gaseous NiO2, name: nickel dioxide | binary-encounter-Bethe (BEB) theory on G0W0 levels//ωB97X-D3(BJ) (remark: not checked against measurements; a ground state's spin is unsure) | total electron-impact ionization cross section at 100 eV 6.61 Å² | total electron-impact ionization cross section at 200 eV 6.11 Å² | total electron-impact ionization cross section at 500 eV 4.19 Å² | total electron-impact ionization cross section at 1000 eV 2.73 Å²
bare wurtzite ZnO(10-10) surface, surface Zn atom (bonded to H and 3 O; 0.1 Å above the adsorbate-free surface's top heavy atom) beside reacted Si2H6 (split into H4Si2 (on O and Zn) and 2 × H (on Zn)), coverage 0.75 per nm² | HSE06 ΔSCF on r²SCAN+rVV10 geometries (remark: its lab check passed, but had no case like this; other products may be lower) | Zn 2p3/2 BE shift from the substrate signal 0.85 eV
amorphous SiO2 surface with a free OH density of 1.4 nm⁻², one impact of a neutral 25 eV O atom, incident along the normal, aimed at a point 0.1 Å from the highest Si atom, on a line that passes 1.28 Å from O at the top and 1.96 Å from H 0.1 Å above the top, slab at 0 K, at the moment of the greatest force on the projectile | r²SCAN molecular dynamics (remark: one trajectory, not a mean; a learned potential made the glass) | force on the incident particle 83.2 eV/Å | projectile distance to the closest silicon atom 1.12 Å | depth of the impinging particle referenced to the topmost atom of the host (positive downwards) -0.09 Å
S-covered Mo(211) at a coverage of 6.2 S atoms/nm², starting from the clean surface, 0.97 nm² cell | rev-vdW-DF2//r²SCAN+rVV10 (remark: r2SCAN+rVV10 missed its lab check on level shifts; r2SCAN+rVV10's magnetism here may be an artefact) | electronic work function 4.86 eV | change in work function from the unmodified surface 0.51 eV
Al3Sc in Pm-3m, L12 structure, in shear on (110) along [001], other stresses relaxed | RPBE | true shear stress τ at γ = 21% 11.4 GPa
monoclinic hafnium oxide, La_{Hf}-C_{O} complex, charge 0, spin 1/2, on the O site with 4 Hf at a mean 2.20 Å, about C1 symmetry | HSE | spin population summed over all C atoms 0.59 electrons | spin population summed over all Hf atoms 0.08 electrons | spin population summed over all La atoms 0.03 electrons | spin population summed over all O atoms 0.30 electrons
HF-modified α-Al2O3(1-102) (12.3 molecules/nm² adsorbed on the bare surface), 1.22 nm² cell | r²SCAN+rVV10 (remark: a rebuilt layer, which a real surface needn't reach; from a provisional projection) | mean F-Al ICOHP for added F bonded to 1 Al -6.90 eV | mean fluorine–aluminum bond order (ICOBI) for added fluorine bound to 1 Al 0.52
zinc-blende gallium arsenide in F-43m, cubic, H_{i}-Sn_{Ga} complex, charge +1, spin 1/2, about C3v symmetry, nucleus: Ga with 4 As at 2.44 to 2.48 Å and 1 H at 2.74 Å, 4.1 Å from the atom with the most spin, mean of 3 alike | PBEsol on HSE06 geometries (remark: this charge is never the stable one) | net unpaired spin inside the atomic Voronoi polyhedron 0.010 electrons